Compound & Space group & System & Method & Total magnetic moment per atom [μB/atom] & observed \\
\hline
WMoCo6 & P4/mmm & - & RPBE & 0.21 & - \\
HfTiV2O8 & P2 & - & GGA-PBE & 0.17 & - \\
Mn2FeZnC & P4/mmm & +1.6% axial strain in the [001] direction & GGA-PBE & 1.21 & - \\
Bi2TiFeO6 & Amm2 & - & r²SCAN & 0.40 & - \\
V2S3Se & P-6m2 & (0001) biaxial strain, ε = -1.5% & PBE+D3(BJ) & 0.25 & - \\
BiFe2AlO6 & R3 & under +3.6% shear between [1-100] and [0001] & LDA & 0.00 & - \\
EuFeCo4 & Immm & - & PBE+U & 0.30 & - \\
V3Re2C & P4132 & - & GGA-PBE & 0.00 & - \\
Pt2CoVSi4 & Pm & - & GGA-PBE & 0.17 & - \\
CoPt & Pm-3m & - & LAK & 1.27 & CoPt (tetragonal, P4/mmm): saturation moment per atom 1.18 μB (low temperature) \\
VTaO4 & Cmmm & (100) biaxial strain, ε = -1% & LDA & 0.32 & - \\
VPtTe4 & P2/m & -3% biaxial strain in the (100) plane & PBE+D3(BJ) & 0.27 & - \\
Ba2CoMoO6 & P4/mmm & - & GGA-PBE & 0.28 & - \\
beta-FeB & - & (001) biaxial strain, ε = -1.5% & GGA-PBEsol & 0.57 & unstrained FeB (FeB type, Pnma): saturation moment per atom 0.56 μB (bulk magnetic measurements) \\
VCl2 & C2/m & (001) biaxial strain, ε = +0.75% & PBE+D3(BJ) & 0.00 & - \\
K2Fe2As2O9 & P-1 & - & r²SCAN & 0.00 & - \\
MnFePt2 & Pmmm & +1.6% uniaxial strain along [010] & GGA-PBEsol & 0.00 & - \\
CaMn2SnO6 & Amm2 & - & r²SCAN & 0.71 & - \\
TiHI & P63/mmc & - & GGA-PBEsol & 0.67 & - \\
CuVOTe & P4/nmm & (001) biaxial strain, ε = +1% & GGA-PBE & 0.52 & - \\
Sn2SbVO6 & Pmm2 & - & GGA-PBEsol & 0.07 & - \\
VO2 & P42/mnm & lattice fixed to that of TaO2 & r²SCAN & 0.33 & - \\
Mn2PtNi5 & P4/mmm & - & GGA-PBEsol & 1.16 & - \\
Na3Cr3GeO8 & P2/m & +2% uniaxial strain along [010] & GGA-PBEsol & 0.20 & - \\